Computed values

BrCl3Ga2Ni2S4, freestanding sheet by PBEsol => formation energy -0.6 eV atom⁻¹
CHf4N5Nb2 in P3m1 by r²SCAN => formation energy -1.6 eV atom⁻¹
HO2Y in Pmn2_1 by PBE => formation energy -2.7 eV atom⁻¹
AsBi2Cl3Pb2Sr2 in Cm by LDA => formation energy -1.2 eV atom⁻¹
Cd3Se2Te2Zn in Cmm2 by PET-OMat-S (machine-learned potential) => formation energy -0.5 eV atom⁻¹
BaKRbSr5 in Amm2 by r²SCAN => formation energy 0.1 eV atom⁻¹
TiSiCO6 in P2 by PBEsol => formation energy -2.3 eV atom⁻¹
BN in P-6m2, sheet, 1 layer by r2SCAN+rVV10 (remark: doubtful: it includes the strain energy of another functional's geometry) => formation energy -1.4 eV atom⁻¹
N2NbTa in Pmm2 by PET-OMat-S (machine-learned potential) => formation energy -1.2 eV atom⁻¹
Co2MoNi2V in C2 by revPBE => formation energy -0.1 eV atom⁻¹
ScFeCl6 in R3 by PBEsol (remark: doubtful: it includes the strain energy of another functional's geometry) => formation energy -1.5 eV atom⁻¹
Mg4O8SiSn in F-43m by PBE+D3(BJ) => formation energy -2.6 eV atom⁻¹
AsIn5NP3 in Imm2 by PET-OMat-S (machine-learned potential) => formation energy -0.1 eV atom⁻¹
HfO9Si3Sr in P-6c2 by r²SCAN => formation energy -3.3 eV atom⁻¹
GeMg2O6Sn in Cm by PBE+D3(BJ) (remark: doubtful: it includes the strain energy of another functional's geometry) => formation energy -2.1 eV atom⁻¹
AsKNa2O4 in I-42m by r²SCAN => formation energy -1.9 eV atom⁻¹